formula & space group & theory & modulus of elasticity in shear [GPa] & Young's modulus E [GPa] & lab value \\
\hline
AlPO4 & I-4 & r2SCAN+rVV10 & 23 & 51 & AlPO4 (berlinite, P3121): shear modulus = 33 GPa (298 K, isotropic average, constant electric field) \\